First-principles data

PBEsol run on (Sc, Ta) co-doped SrHfO3 perovskite (1 Sc and 1 Ta on Hf sites per 8 f.u.), lowest arrangement found, stress-free, space group P-1, pseudocubic axes a ≤ b ≤ c, single domain at 0 K and fixed strain (remark: not checked against measurements) finished: dielectric constant along b between fields of ±1 MV/cm = 33.3, induced dipole moment per unit volume along b in a 1 MV/cm field = 2.86 μC/cm², energy storage density at 1 MV/cm along b = 1.43 J/cm³
PBEsol run on rutile TiO2 with 1 Ti replaced by Zr in a supercell of 8 formula units, (101) film clamped to the lattice of SnO2, space group P1, the ideal rutile cell's axes, single domain at 0 K and fixed strain (remark: the same calculation in r2SCAN+rVV10 missed its lab check; for one orientation of the dopants; the cell is polar, so this may be a frozen ferroelectric's response; undoped rutile TiO2 comes out much too soft) finished: out-of-plane differential permittivity averaged over fields from −1 to +1 MV/cm = 126, induced polarization along the film normal at E = 1 MV/cm (stiffer bias polarity) = 10.88 μC/cm², energy density ∫E dP on charging to 1 MV/cm in the stiffer of the two out-of-plane directions = 5.38 J/cm³